Computed values

CoPt2AgAl4 [Pmmm] was studied in DFT-LDA (remark: doubtful: it includes the strain energy of another functional's geometry), where its E_f equals -0.64 eV/atom.